Relaxed structures from a DFT study of the reaction AlCl3* → AlCl2* + Cl* on Al-terminated Al3Ti(110) precovered with 3.6 CH3CH(CH3)O per nm²

They can include metastable forms and reference structures, such as a clean host or a free molecule. Learned potentials proposed many of the starting structures, and made any amorphous part.

A slab (Al66C15H35O5Ti18), relaxed in rev-vdW-DF2 with the first 48 atoms held:
139
Lattice="10.842 0 0 -2.7105 12.9145 0 0 0 27.5" pbc="T T F"
Al 1.355 2.152 6
Al 4.066 2.152 6
Al 6.776 2.152 6
Al 9.487 2.152 6
Al -1.355 6.457 6
Al 1.355 6.457 6
Al 4.066 6.457 6
Al 6.776 6.457 6
Al -1.355 10.762 6
Al 1.355 10.762 6
Al 4.066 10.762 6
Al 6.776 10.762 6
Al 0 0 7.355
Ti 2.711 0 7.355
Al 5.421 0 7.355
Ti 8.132 0 7.355
Ti 0 4.305 7.355
Al 2.71 4.305 7.355
Ti 5.421 4.305 7.355
Al 8.132 4.305 7.355
Al 0 8.61 7.355
Ti 2.711 8.61 7.355
Al 5.421 8.61 7.355
Ti 8.131 8.61 7.355
Al 1.355 2.152 8.71
Al 4.066 2.152 8.71
Al 6.776 2.152 8.71
Al 9.487 2.152 8.71
Al -1.355 6.457 8.71
Al 1.355 6.457 8.71
Al 4.066 6.457 8.71
Al 6.776 6.457 8.71
Al -1.355 10.762 8.71
Al 1.355 10.762 8.71
Al 4.066 10.762 8.71
Al 6.776 10.762 8.71
Ti 0 0 10.066
Al 2.711 0 10.066
Ti 5.421 0 10.066
Al 8.132 0 10.066
Al 0 4.305 10.066
Ti 2.71 4.305 10.066
Al 5.421 4.305 10.066
Ti 8.132 4.305 10.066
Ti 0 8.61 10.066
Al 2.711 8.61 10.066
Ti 5.421 8.61 10.066
Al 8.131 8.61 10.066
Al 4.084 2.148 11.385
Al 6.757 2.156 11.405
Al 9.468 2.161 11.395
Al 1.362 6.447 11.411
Al 4.074 6.46 11.407
Al 6.761 6.467 11.411
Al 9.473 6.453 11.415
Al -1.35 10.742 11.427
Al 1.357 10.739 11.42
Al 4.081 10.758 11.418
Al 6.773 10.761 11.427
Al 1.357 2.148 11.472
Ti 8.144 0.017 12.707
Ti 5.417 4.303 12.709
Ti 0.013 12.913 12.732
Ti -0.017 4.317 12.78
Ti 2.71 8.586 12.763
Al 5.424 8.611 12.826
Ti 8.132 8.595 12.757
Al -0.002 8.567 12.851
Al 2.728 12.889 12.925
Al 0.02 0.023 13.031
Al 2.699 4.245 13.01
Al 8.114 4.307 12.977
Al 4.008 2.068 14.017
Al 6.885 2.095 14.045
Al 9.503 2.171 14.023
Al 1.346 6.459 14.067
Al 4.038 6.452 14.096
Al 6.787 6.483 14.118
Al 9.479 6.469 14.071
Al -1.348 10.748 14.128
Al 1.363 10.718 14.124
Al 4.019 10.656 14.094
Al 6.844 10.671 14.102
Al 1.346 2.136 14.38
O 5.437 2.541 15.165
O 5.393 6.551 15.448
O 5.427 10.899 15.37
O 0.013 10.529 15.465
H -0.195 8.532 16.008
H 5.204 12.874 15.981
O 1.522 2.124 16.14
H 5.021 8.451 16.206
H 7.177 4.216 16.333
C 5.345 3.059 16.54
H 4.689 3.945 16.474
H 0.422 4.559 16.512
C -0.042 9.507 16.515
C 5.368 11.887 16.457
H 7.523 12.153 16.53
C 5.284 7.451 16.601
H 7.411 7.87 16.622
H 2.113 9.282 16.598
H -0.439 2.254 16.803
H 8.685 9.811 16.826
H 3.247 11.595 16.793
H 3.706 1.728 17.041
C 6.726 3.476 17.012
H 3.22 6.864 16.953
C 0.6 2.49 17.146
H 7.399 2.604 17.076
C 6.685 11.908 17.203
C 6.624 7.525 17.31
C 1.268 9.479 17.276
H 5.339 1.096 17.443
C 4.706 1.996 17.415
C 0.669 3.991 17.422
C -1.226 9.809 17.411
C 4.194 11.544 17.352
C 4.171 6.942 17.503
H 1.691 4.266 17.735
H 6.912 6.537 17.704
H 6.88 10.935 17.68
H 1.435 10.438 17.79
H 4.302 10.529 17.765
H 4.424 5.948 17.905
H -1.105 10.796 17.886
H 6.654 3.923 18.016
H 1.243 8.677 18.03
H 6.652 12.68 17.988
H 0.906 0.598 18.162
H -0.035 4.285 18.219
H 6.569 8.233 18.152
H -1.317 9.043 18.197
H 4.135 12.257 18.189
H 4.02 7.631 18.349
C 0.885 1.67 18.403
H 4.595 2.375 18.443
H 1.866 1.947 18.821
H 0.119 1.846 19.176
